Calculated properties

* InBNAs in P3m1: rev-vdW-DF2 density of states within about 0.2 eV of the Fermi level 0.377 states/eV per atom
* tetragonal ordered TiTa0.5Nb0.5Ru2 in P4/mmm, No. 123, -2% axial strain in the [110] direction: r2SCAN+rVV10 density of states within about 0.2 eV of the Fermi level 0.773 states/eV per atom
* trigonal ordered In0.5Ga0.375Al0.125N in P3m1, No. 156: GFN1-xTB (tight binding) lowest optical phonon at the zone centre (negative if imaginary) 30.74 cm⁻¹
* hexagonal B2Ir3Zr in P6/mmm, No. 191: optB88-vdW theoretical band gap 0.0 eV
* monoclinic B2CoNi in P21/m, No. 11: PBEsol formation energy -0.4 eV per atom
* Na2VOsO6 in R-3: PBEsol theoretical band gap 0.0 eV
* tetragonal Co2FeNi4Pt in P-4m2, No. 115: MACE-MPA-0 (machine-learned potential) formation energy -0.1 eV per atom
* rhombohedral Co3NiSi4 in R3, No. 146, ε_biax = +3% in the (0001) plane, all other strains zero: PET-OMat-S (machine-learned potential) energy relative to the unstrained cell 27.99 meV/atom, mean in-plane stress, positive in tension 12.58 GPa